First-principles data

Within DFT-HSE06, hexagonal Ca$_{3}$Sn(0001) surface (space group P6$_{3}$/m) (11.0 Å slab) is found to have a density of states within about 0.2 eV of the Fermi energy of 0.611 states/eV per atom. Within DFT-r2SCAN, the (100) surface of TiMo2Ga2 (space group P4/mbm) (10.0 Å film) is found to have a density of states within about 0.2 eV of the Fermi energy of 0.722 states/eV per atom. tetragonal AlAuCa(100) surface (space group P4/nmm) (6.4 Å slab) was studied in DFT-PBEsol, where its density of states within about 0.2 eV of the Fermi energy equals 0.733 states/eV per atom. Within DFT-PBEsol, tetragonal CoCu (space group P4/nmm) is found to have a density of states within about 0.2 eV of the Fermi energy of 0.942 states/eV per atom, a degree of spin polarisation around E$_{F}$ of -67.15 %, an isotropic shear modulus μ (Hill approximation) of 80.38 GPa, an aggregate Young's modulus Y (VRH) of 211.4 GPa, an elastic stiffness constant C$_{11}$ of 256.6 GPa and an elastic stiffness constant C$_{12}$ of 147.8 GPa. Within rev-vdW-DF2, rhombohedral AuInPd(11$\bar{2}$0) surface (space group R$\bar{3}$m) (8.8 Å slab) is found to have a density of states within about 0.2 eV of the Fermi energy of 0.352 states/eV per atom. Within r²SCAN+SOC, monoclinic IrS$_{4}$Sn (space group C2/m) is found to have a density of states within about 0.2 eV of the Fermi energy of 0.713 states/eV per atom. Within HSEsol, CoPtNi2 (space group P4mm) is found to have a density of states within about 0.2 eV of the Fermi energy of 0.451 states/eV per atom, a degree of spin polarisation around E$_{F}$ of -50.22 % and a maximum spin magnetic moment on a single atom of 2.184 Bohr magnetons. rhombohedral C$_{2}$N$_{2}$TaZr$_{3}$(11$\bar{2}$0) surface (space group R$\bar{3}$m) (8.0 Å slab) was studied in SG4, where its density of states within about 0.2 eV of the Fermi energy equals 0.390 states/eV per atom.